DFT results

1. Pt8Te7 (space group #160): r2SCAN+rVV10 compression modulus 50 GPa
2. Fe12CN2 (space group C2/c), (11-2) surface: r2SCAN meta-GGA surface formation energy 2.15 J/m²
3. BaCa10Y2Hf16Cu6Te12Se (space group #123): r2SCAN meta-GGA mass per unit volume 7.39 g/cm³, cohesion energy 4.92 eV atom⁻¹, DOS(E_F) 0.36 per eV per atom
4. NaMg2GaTe4 (space group #12), (001) face: r2SCAN+rVV10 surface formation energy 0.23 J/m²
5. Y6Ge2SiS14 (space group #143), H at an interstitial site: the study of a defect (r2SCAN, against HSE06's band edges) ΔE_f of the defect at midgap under optimal growth conditions for its formation 1.38 eV
6. SiSe2 (space group #122), (110) face: r2SCAN meta-GGA VBM depth below vacuum 6.00 eV
7. W2N3 (space group #193), (0001) face: r2SCAN meta-GGA WF 4.80 eV
8. CoGa(BO3)2 (space group #148): r2SCAN meta-GGA compression modulus 227 GPa
9. K2HfO3 (space group Pnma): r2SCAN meta-GGA mass per unit volume 4.79 g/cm³, formation energy with respect to competing phases 6 meV/atom, cohesion energy 5.50 eV atom⁻¹
10. BaHf2S4 (space group #11), (12-2) face: r2SCAN meta-GGA surface formation energy 0.50 J/m²
11. NaBC7 (space group Pm): r2SCAN meta-GGA V/N 11.2 Å^3/atom
12. Ta3C (space group #166): r2SCAN meta-GGA mass per unit volume 15.30 g/cm³, formation energy with respect to competing phases 98 meV/atom, cohesion energy 8.30 eV atom⁻¹, DOS(E_F) 0.44 per eV per atom
13. Sr4Ce4O11(O2) (space group #6): r2SCAN meta-GGA depth of the in-gap state of the self-trapped hole 1.93 eV, hole self-trapping energy 0.78 eV
14. BeO (space group #160): HSE06 hybrid DFT calculated E_g 9.56 eV [measured: BeO (P63mc): band gap 10.6 eV]
15. LiAgRe2O8 (space group #82): DD-r2SCANH with spin-orbit coupling calculated E_g 4.75 eV
16. InAlS3 (space group #9), substitutional Be impurity at the Al site: the study of a defect (r2SCAN, along one configuration coordinate) width of the acceptor-related luminescence band at room temperature 0.41 eV, defect electron-phonon coupling strength (Huang-Rhys S) 12.8
17. ZnInGa2AsS4 (space group P1), N on S's site: r2SCAN+rVV10, against HSE06's band edges N acceptor level above the valence band maximum 0.81 eV, ionisation energy of the defect's deepest level with respect to the closer band edge 0.81 eV
18. MgGa2SnAs4 (space group #121): r2SCAN+rVV10 shear modulus G 33 GPa, modulus of elasticity 84 GPa
19. CsBa11Th4Au24Zn8 (space group #65): r2SCAN meta-GGA formation energy per atom -0.67 eV atom⁻¹
20. Na2WO4 (space group Fd-3m): evGW0 calculated E_g 8.17 eV
21. Lu4Ni3Si3I (space group #187): r2SCAN meta-GGA V/N 19.4 Å^3/atom
22. CuNi40IrTe32 (space group #6): r2SCAN meta-GGA magnetization M 0.00 μ_B/atom
23. Al3BC (space group #62): r2SCAN meta-GGA formation energy per atom -0.20 eV atom⁻¹
24. SrCaCuScO3S (space group #129): r2SCAN meta-GGA formation energy per atom -2.71 eV atom⁻¹